Relaxed structures from a DFT study of one Fe atom on free-standing monolayer 1H-MoSe2 with a vacancy of one Mo and three of its Se neighbours (cut from the upper face)

They can include metastable forms and reference structures, such as a clean host or a free molecule. Learned potentials proposed many of the starting structures, and made any amorphous part.

A slab (FeMo26Se51), relaxed in r2SCAN+rVV10:
78
Lattice="14.8664 8.5831 0 -14.8664 8.5831 0 0 0 17" pbc="T T F"
Se 13.243 7.732 6.748
Se -9.916 7.685 6.841
Se 9.902 7.672 6.823
Se -13.306 7.792 6.841
Se -3.287 13.353 6.808
Se -0.003 13.359 6.781
Se 3.276 13.371 6.819
Se -3.24 1.943 6.865
Se 3.253 1.952 6.869
Se -1.605 4.704 6.936
Se 1.615 4.709 6.937
Se -8.261 4.79 6.885
Se -4.94 4.783 6.906
Se 4.944 4.785 6.905
Se 8.254 4.781 6.877
Se -6.598 7.648 6.906
Se -3.28 7.624 6.934
Se 3.283 7.629 6.932
Se 6.596 7.651 6.901
Se -8.263 10.51 6.894
Se -4.94 10.493 6.9
Se -1.628 10.492 6.919
Se 1.63 10.497 6.921
Se 4.939 10.503 6.9
Se 8.265 10.514 6.887
Se 0.003 7.598 6.959
Mo -11.597 8.593 8.449
Mo 11.608 8.558 8.417
Mo -1.628 14.404 8.372
Mo 1.61 14.408 8.385
Fe -0.103 16.97 8.398
Mo -4.936 2.86 8.54
Mo 4.945 2.867 8.548
Mo -9.956 5.768 8.5
Mo 9.949 5.76 8.487
Mo -8.278 8.599 8.546
Mo 8.281 8.601 8.535
Mo -6.598 11.461 8.544
Mo -3.283 11.484 8.536
Mo 3.283 11.493 8.54
Mo 6.6 11.463 8.543
Mo -1.609 2.786 8.577
Mo 1.63 2.79 8.579
Mo -6.609 5.736 8.554
Mo -3.283 5.698 8.578
Mo 0.003 5.662 8.612
Mo 3.289 5.705 8.577
Mo 6.612 5.738 8.55
Mo -4.947 8.594 8.572
Mo -1.642 8.591 8.595
Mo 1.646 8.594 8.595
Mo 4.949 8.6 8.569
Mo -0.002 11.522 8.551
Se 0.009 1.501 10.027
Se 10.013 7.639 10.148
Se -3.215 13.48 10.118
Se 3.204 13.484 10.127
Se -0.01 13.639 10.126
Se -1.655 4.664 10.244
Se 1.665 4.668 10.243
Se -8.307 4.804 10.179
Se -4.957 4.754 10.213
Se 4.966 4.765 10.215
Se 8.308 4.805 10.176
Se -10.001 7.645 10.166
Se -6.626 7.645 10.213
Se -3.302 7.623 10.236
Se 3.308 7.629 10.237
Se 6.633 7.65 10.207
Se -11.589 10.411 10.196
Se 11.605 10.389 10.178
Se -8.259 10.508 10.203
Se -4.934 10.532 10.206
Se 4.936 10.536 10.206
Se 8.267 10.505 10.196
Se -1.64 10.555 10.217
Se 1.639 10.559 10.217
Se 0.003 7.614 10.252

A slab (FeMo26Se51), relaxed in r2SCAN+rVV10:
78
Lattice="14.8664 8.5831 0 -14.8664 8.5831 0 0 0 17" pbc="T T F"
Se 3.198 1.905 6.832
Se -4.912 4.707 6.799
Se 4.958 4.738 6.819
Se -6.618 7.614 6.781
Se -3.285 7.572 6.811
Se -0.002 7.552 6.84
Se 3.298 7.582 6.808
Se 6.646 7.607 6.812
Se -10.004 7.671 6.774
Se 8.314 10.449 6.799
Se -8.273 10.482 6.804
Se -4.937 10.484 6.808
Se -1.645 10.469 6.819
Se 1.632 10.472 6.804
Se 4.943 10.473 6.781
Se 6.585 13.341 6.765
Se -6.561 13.357 6.841
Se -0.071 13.41 6.833
Se 3.201 13.377 6.774
Se -1.595 4.603 6.895
Se 1.605 4.659 6.861
Se 10.061 7.627 6.895
Se 11.804 10.327 6.889
Se -3.253 13.412 6.861
Se 1.291 16.398 6.992
Mo -6.612 5.693 8.422
Mo -11.65 8.572 8.442
Mo -8.294 8.559 8.44
Mo -4.956 8.552 8.447
Mo 4.962 8.564 8.447
Mo 6.61 11.428 8.422
Mo 3.286 11.452 8.44
Mo 4.896 14.317 8.405
Mo 1.598 14.352 8.441
Mo 0.006 5.647 8.524
Mo -3.285 5.664 8.479
Mo 3.298 5.678 8.477
Mo 6.617 5.702 8.475
Mo -1.65 8.55 8.474
Mo 1.654 8.555 8.466
Mo 8.298 8.561 8.479
Mo -9.926 11.411 8.474
Mo -6.602 11.421 8.466
Mo -3.288 11.436 8.477
Mo 0.001 11.438 8.474
Mo 9.97 11.386 8.465
Mo -4.908 14.303 8.524
Mo -1.591 2.763 8.638
Mo 1.616 2.812 8.587
Mo 11.657 8.543 8.638
Fe 14.681 8.665 8.619
Mo -1.648 14.328 8.587
Se -4.972 4.728 10.097
Se 4.962 4.735 10.128
Se -9.992 7.605 10.081
Se -6.629 7.593 10.085
Se -3.314 7.594 10.117
Se 0.006 7.604 10.137
Se 3.317 7.61 10.114
Se 6.612 7.622 10.118
Se -8.261 10.452 10.113
Se -4.952 10.454 10.114
Se -1.639 10.466 10.128
Se 1.664 10.476 10.112
Se 4.955 10.493 10.085
Se 8.265 10.491 10.097
Se -6.603 13.323 10.137
Se 6.572 13.349 10.059
Se 3.264 13.4 10.081
Se 0.074 1.771 10.225
Se -1.663 4.726 10.203
Se 1.685 4.728 10.186
Se 9.921 7.625 10.204
Se -11.566 10.402 10.152
Se 11.56 10.469 10.235
Se -3.272 13.308 10.187
Se 0.055 13.364 10.151
Se -1.519 16.181 10.227

A slab (FeMo26Se51), relaxed in r2SCAN+rVV10:
78
Lattice="14.8664 8.5831 0 -14.8664 8.5831 0 0 0 17" pbc="T T F"
Se -3.388 13.297 6.732
Se 3.386 13.297 6.732
Se -9.896 7.666 6.837
Se 9.894 7.666 6.837
Se -0.001 13.359 6.78
Se -3.258 1.936 6.88
Se 3.256 1.937 6.879
Se 1.611 4.711 6.95
Se -8.217 4.763 6.88
Se -4.926 4.774 6.92
Se 4.924 4.774 6.92
Se 8.215 4.763 6.879
Se -6.59 7.632 6.909
Se -3.273 7.626 6.945
Se 3.271 7.627 6.945
Se 6.588 7.632 6.909
Se -13.285 7.742 6.923
Se 13.283 7.742 6.923
Se -8.276 10.493 6.9
Se -4.96 10.465 6.899
Se -1.617 10.495 6.927
Se 1.615 10.495 6.926
Se 4.958 10.465 6.899
Se 8.274 10.493 6.9
Se -1.614 4.711 6.95
Se -0.001 7.598 6.982
Mo -1.8 14.321 8.334
Mo 1.798 14.321 8.333
Mo -9.922 5.732 8.48
Mo 9.919 5.732 8.48
Mo -11.548 8.57 8.467
Mo 11.546 8.569 8.468
Mo -6.613 11.442 8.544
Mo 6.611 11.442 8.544
Mo -3.301 11.474 8.523
Mo 3.299 11.474 8.523
Mo -0.001 11.562 8.54
Mo -1.669 2.796 8.599
Mo 1.667 2.796 8.598
Mo -4.94 2.853 8.562
Mo 4.938 2.853 8.562
Mo -6.593 5.725 8.562
Mo -3.281 5.709 8.592
Mo -0.001 5.659 8.627
Mo 3.279 5.709 8.591
Mo 6.591 5.725 8.562
Mo -8.269 8.577 8.551
Mo -4.949 8.58 8.58
Mo -1.643 8.602 8.613
Mo 1.641 8.602 8.612
Mo 4.946 8.58 8.579
Mo 8.267 8.577 8.551
Fe -0.001 16.141 8.711
Se -0.001 1.31 9.611
Se -3.277 13.432 10.134
Se 3.275 13.432 10.134
Se -0.001 13.947 10.087
Se -8.286 4.783 10.178
Se -4.954 4.754 10.228
Se 4.952 4.754 10.227
Se 8.284 4.783 10.177
Se -9.974 7.598 10.174
Se -6.622 7.631 10.223
Se 6.62 7.631 10.223
Se 9.972 7.598 10.174
Se -11.576 10.379 10.218
Se 11.574 10.378 10.219
Se -8.263 10.489 10.209
Se -4.941 10.518 10.204
Se 4.939 10.518 10.204
Se 8.26 10.488 10.21
Se -1.634 10.593 10.213
Se 1.632 10.593 10.213
Se -1.667 4.664 10.26
Se 1.665 4.664 10.259
Se -3.301 7.632 10.254
Se -0.001 7.617 10.268
Se 3.299 7.632 10.253

A slab (FeMo26Se51), relaxed in r2SCAN+rVV10:
78
Lattice="14.8664 8.5831 0 -14.8664 8.5831 0 0 0 17" pbc="T T F"
Se -3.246 1.932 6.848
Se 3.244 1.933 6.848
Se -13.279 7.747 6.778
Se -9.911 7.662 6.814
Se 9.908 7.662 6.813
Se 13.274 7.745 6.775
Se -3.283 13.346 6.796
Se -0.001 13.343 6.765
Se 3.28 13.347 6.796
Se -1.611 4.693 6.919
Se 1.609 4.694 6.919
Se -8.259 4.77 6.863
Se -4.943 4.769 6.888
Se 4.941 4.769 6.887
Se 8.256 4.77 6.863
Se -6.599 7.634 6.886
Se -3.282 7.611 6.915
Se -0.001 7.583 6.941
Se 3.28 7.612 6.915
Se 6.597 7.634 6.886
Se -8.266 10.496 6.872
Se -4.941 10.482 6.882
Se -1.63 10.479 6.903
Se 1.628 10.479 6.903
Se 4.939 10.483 6.882
Se 8.264 10.497 6.872
Mo -11.605 8.56 8.414
Mo 11.603 8.559 8.413
Mo -1.62 14.389 8.362
Mo 1.617 14.39 8.362
Fe -0.005 16.956 8.382
Mo -9.954 5.748 8.476
Mo -6.611 5.721 8.534
Mo 6.609 5.721 8.534
Mo 9.952 5.748 8.476
Mo -8.282 8.584 8.523
Mo 8.28 8.584 8.522
Mo -9.927 11.431 8.526
Mo -6.6 11.446 8.525
Mo 6.599 11.446 8.526
Mo 9.926 11.431 8.526
Mo -3.284 11.472 8.52
Mo -0.001 11.508 8.535
Mo 3.282 11.473 8.521
Mo -1.618 2.774 8.559
Mo 1.618 2.774 8.559
Mo -0.001 5.648 8.595
Mo -3.287 5.686 8.56
Mo 3.285 5.687 8.56
Mo -4.949 8.581 8.553
Mo -1.645 8.577 8.578
Mo 1.643 8.577 8.578
Mo 4.948 8.582 8.553
Se 0 1.49 10.012
Se -10.01 7.626 10.14
Se 10.008 7.626 10.139
Se -3.211 13.466 10.105
Se 3.208 13.466 10.105
Se -0.001 13.625 10.111
Se -4.963 4.743 10.196
Se -1.662 4.651 10.226
Se 1.66 4.651 10.226
Se 4.961 4.744 10.196
Se -6.632 7.631 10.192
Se -3.306 7.611 10.219
Se -0.001 7.599 10.235
Se 3.305 7.611 10.219
Se 6.63 7.632 10.192
Se -11.599 10.384 10.168
Se 11.598 10.383 10.168
Se -8.265 10.491 10.181
Se -4.937 10.518 10.189
Se -1.641 10.542 10.2
Se 1.639 10.542 10.2
Se 4.935 10.518 10.188
Se 8.263 10.491 10.181
Se -6.56 13.372 10.159
Se 6.558 13.372 10.159

A slab (FeMo26Se51), relaxed in r2SCAN+rVV10:
78
Lattice="14.8664 8.5831 0 -14.8664 8.5831 0 0 0 17" pbc="T T F"
Se -13.238 7.731 6.75
Se -9.896 7.67 6.822
Se 9.921 7.681 6.839
Se 13.309 7.787 6.835
Se -3.271 13.368 6.817
Se 0.009 13.356 6.78
Se 3.293 13.35 6.808
Se -3.246 1.949 6.867
Se 3.246 1.941 6.864
Se -1.609 4.707 6.936
Se 1.612 4.702 6.935
Se -8.248 4.779 6.876
Se -4.938 4.783 6.904
Se 4.946 4.781 6.905
Se 8.267 4.787 6.883
Se -6.59 7.649 6.9
Se -3.277 7.627 6.931
Se 3.286 7.622 6.933
Se 6.604 7.646 6.905
Se -8.259 10.512 6.887
Se -4.932 10.5 6.899
Se -1.624 10.495 6.92
Se 1.634 10.49 6.918
Se 4.947 10.491 6.899
Se 8.269 10.508 6.892
Se 0.004 7.596 6.958
Mo -11.602 8.557 8.417
Mo 11.603 8.589 8.445
Mo -1.604 14.405 8.383
Mo 1.634 14.401 8.372
Fe 0.101 16.968 8.395
Mo -4.938 2.864 8.546
Mo 4.942 2.857 8.539
Mo -6.606 5.736 8.549
Mo -9.943 5.757 8.486
Mo 9.962 5.765 8.498
Mo -8.274 8.599 8.535
Mo 8.284 8.596 8.545
Mo -6.594 11.461 8.542
Mo -3.277 11.49 8.539
Mo 3.29 11.482 8.535
Mo 6.604 11.458 8.543
Mo -1.623 2.788 8.577
Mo 1.615 2.784 8.576
Mo -3.282 5.703 8.576
Mo 0.003 5.66 8.61
Mo 3.289 5.696 8.577
Mo 6.615 5.734 8.553
Mo -4.943 8.597 8.569
Mo -1.64 8.591 8.594
Mo 1.648 8.589 8.594
Mo 4.954 8.592 8.57
Mo 0.008 11.52 8.551
Se -0.003 1.498 10.025
Se -10.007 7.637 10.148
Se -3.198 13.482 10.125
Se 3.221 13.478 10.117
Se 0.016 13.637 10.125
Se -1.659 4.665 10.241
Se 1.662 4.662 10.243
Se -8.302 4.802 10.175
Se -4.959 4.762 10.213
Se 4.964 4.752 10.212
Se 8.313 4.802 10.177
Se -6.627 7.647 10.206
Se -3.301 7.627 10.236
Se 3.308 7.621 10.235
Se 6.633 7.642 10.212
Se 10.008 7.642 10.164
Se -11.599 10.387 10.177
Se 11.596 10.407 10.193
Se -8.261 10.503 10.195
Se -4.93 10.534 10.205
Se 4.94 10.53 10.205
Se 8.266 10.505 10.201
Se -1.633 10.557 10.216
Se 1.647 10.553 10.216
Se 0.004 7.611 10.25

A slab (FeMo26Se51), relaxed in r2SCAN+rVV10:
78
Lattice="14.8664 8.5831 0 -14.8664 8.5831 0 0 0 17" pbc="T T F"
Se -3.327 1.921 6.791
Se -0.001 1.877 6.752
Se 3.326 1.921 6.79
Se -1.676 4.793 6.83
Se 1.675 4.794 6.83
Se -13.241 7.645 6.751
Se -9.878 7.638 6.83
Se 9.877 7.638 6.83
Se 13.242 7.646 6.756
Se -3.313 13.32 6.831
Se 0 13.326 6.792
Se 3.312 13.32 6.831
Se -8.242 4.759 6.924
Se -4.957 4.76 6.932
Se 4.956 4.76 6.932
Se 8.241 4.759 6.924
Se -6.598 7.628 6.944
Se -3.307 7.639 6.944
Se 3.306 7.639 6.944
Se 6.597 7.628 6.944
Se -0.001 7.651 6.924
Se -8.267 10.497 6.932
Se -4.962 10.484 6.944
Se -1.644 10.495 6.933
Se 1.642 10.495 6.933
Se 4.961 10.484 6.944
Se 8.266 10.497 6.932
Fe 0.005 0.002 8.203
Mo -1.6 2.828 8.375
Mo 1.599 2.828 8.373
Mo -11.619 8.554 8.374
Mo 11.616 8.555 8.375
Mo -1.649 14.367 8.376
Mo 1.648 14.369 8.375
Mo -9.949 5.744 8.518
Mo -0.001 5.68 8.517
Mo 9.948 5.745 8.518
Mo -4.905 2.832 8.561
Mo 4.903 2.832 8.561
Mo -6.604 5.716 8.594
Mo -3.288 5.7 8.569
Mo 3.287 5.699 8.569
Mo 6.603 5.716 8.594
Mo -8.288 8.581 8.569
Mo -4.956 8.584 8.609
Mo -1.649 8.59 8.594
Mo 1.647 8.59 8.594
Mo 4.955 8.584 8.609
Mo 8.287 8.581 8.57
Mo -6.615 11.445 8.594
Mo 6.614 11.445 8.594
Mo -3.293 11.471 8.57
Mo 0 11.505 8.562
Mo 3.291 11.471 8.57
Se -3.069 1.772 10.121
Se 3.065 1.771 10.121
Se -1.595 4.634 10.149
Se 1.594 4.634 10.148
Se -10.057 7.649 10.149
Se 10.055 7.648 10.15
Se -3.216 13.469 10.15
Se 3.215 13.469 10.149
Se 0 13.625 10.122
Se -4.924 4.731 10.234
Se 4.923 4.731 10.234
Se -8.304 4.795 10.219
Se 8.302 4.795 10.22
Se -6.638 7.631 10.249
Se -3.29 7.604 10.249
Se -0.001 7.579 10.22
Se 3.289 7.604 10.249
Se 6.636 7.631 10.249
Se -8.309 10.483 10.234
Se -4.941 10.517 10.249
Se -1.635 10.538 10.235
Se 1.634 10.537 10.235
Se 4.939 10.517 10.249
Se 8.307 10.483 10.234
